Task: estimate the DFT (PBEsol) result for LaYScAlO$_6$ (No. 146).
Answer: V/N 11.6 Å3/atom

Task: estimate the DFT (r2SCAN) result for Sc$_2$PdNi$_3$Al$_2$ (No. 156).
Answer: V/N 15.1 Å3/atom